Computed values

We ran r2SCAN ΔSCF on r2SCAN+rVV10 geometries on a surface Rh atom (bonded to 9 Rh, and to Cu of the adsorbate; level with the adsorbate-free surface's top heavy atom; one of 3 alike) beside the adsorbed product of the step Cu(acac)2 → Cu(acac)* + acac* on bare Rh(111) (coverage 1.01 per nm²) (remark: its lab check passed, but had no case like this; the product may have lower forms) and found that its Rh 3d5/2 BE (vs. E$_{F}$, one-point calibration to experiment) is 306.89 eV, its ΔBE(Rh 3d5/2) vs. the substrate peak is -0.33 eV, its ΔBE_initial(Rh 3d5/2) vs. substrate peak is -0.38 eV and its Rh 3d5/2 final-state shift vs. the substrate line is 0.05 eV.